DFT results

Calculations on CdHgSe2 in Cm (-1.5% biaxial strain in the (001) plane) with r2SCAN meta-GGA yield an energy relative to the unstrained structure of 2.392 meV/atom and a mean in-plane normal stress in the tension-positive convention of -0.881 GPa. Calculations on TlHfS2Cl in P21/m (-1.5% uniaxial strain along [010]) with r2SCAN meta-GGA yield an energy relative to the unstrained structure of 1.686 meV/atom and a uniaxial stress (tension positive) of -1.360 GPa. Calculations on orthorhombic Ca2MgPAs in Cmc2_1 ((010) biaxial strain, ε = +1.6%) with DFT (PBEsol) yield an energy relative to the unstrained structure of 3.677 meV/atom and a mean in-plane normal stress in the tension-positive convention of 1.514 GPa. Calculations on chalcopyrite-type CuPN2 ((110) biaxial strain, ε = -0.8%) with PET-OMat-S+D3(BJ) (machine-learned potential) yield an energy relative to the unstrained structure of 1.631 meV/atom and a mean in-plane normal stress in the tension-positive convention of -3.366 GPa. With EAM (force field), we obtain for trigonal Co2AgAl in P3m1 (-1% strain applied along the [1-100] axis) an energy relative to the unstrained structure of 0.551 meV/atom and a uniaxial stress (tension positive) of -1.253 GPa. Calculations on tetragonal Zn2GaPN4 in I-4 ((001) biaxial strain, ε = +1%) with DFT (PBEsol) yield an energy relative to the unstrained structure of 1.610 meV/atom and a mean in-plane normal stress in the tension-positive convention of 2.420 GPa. With DFT (PBEsol), we obtain for trigonal InAl3N4 in P3m1 ((0001) biaxial strain, ε = +1.6%) an energy relative to the unstrained structure of 6.569 meV/atom and a mean in-plane normal stress in the tension-positive convention of 5.557 GPa. Calculations on monoclinic HgTl2PbCl4 in C2/m (-3% biaxial (100) strain at constant perpendicular cell length) with r2SCAN+SOC yield an energy relative to the unstrained structure of 9.516 meV/atom and a mean in-plane normal stress in the tension-positive convention of -1.806 GPa. With PET-OMat-S (machine-learned potential), we obtain for rhombohedral Cd3Hg2Se5 in R3m ((10-10) biaxial strain, ε = +0.5%) an energy relative to the unstrained structure of 0.310 meV/atom and a mean in-plane normal stress in the tension-positive convention of 0.320 GPa. Calculations on Hf3SnO8 in I-42m (+3.6% biaxial strain in the (001) plane) with mBEEF yield an energy relative to the unstrained structure of 45.07 meV/atom and a mean in-plane normal stress in the tension-positive convention of 17.75 GPa. With PET-OMAD-S (machine-learned potential), we obtain for tetragonal tungstia in P4/ncc (-3% strain applied along the [110] axis) an energy relative to the unstrained structure of 9.474 meV/atom and a uniaxial stress (tension positive) of -7.849 GPa. Calculations on tetragonal tristrontium aluminate in I4/mmm (+1.6% biaxial (001) strain at constant perpendicular cell length) with PET-OMAD-S+D3(BJ) (machine-learned potential) yield an energy relative to the unstrained structure of 6.841 meV/atom and a mean in-plane normal stress in the tension-positive convention of 5.285 GPa. Calculations on tetragonal AgBiOSe in P4/nmm ((110) biaxial strain, ε = -3%) with SevenNet-l3i5+D3(BJ) (machine-learned potential) yield an energy relative to the unstrained structure of 14.54 meV/atom and a mean in-plane normal stress in the tension-positive convention of -4.334 GPa. With DFT-LDA, we obtain for trigonal Hf2CN4 in P-3m1 (-1% strain applied along the [0001] axis) an energy relative to the unstrained structure of 1.104 meV/atom and a uniaxial stress (tension positive) of -2.828 GPa. Calculations on Cu2SnTe3 in Imm2 (+3% biaxial strain in the (010) plane, other dimensions held) with HSE12s yield an energy relative to the unstrained structure of 16.66 meV/atom and a mean in-plane normal stress in the tension-positive convention of 2.832 GPa. Calculations on trigonal Sn2GeSi5 in P3m1 ((0001) biaxial strain, ε = +1.6%) with DFT (PBEsol) yield an energy relative to the unstrained structure of 5.947 meV/atom and a mean in-plane normal stress in the tension-positive convention of 2.489 GPa.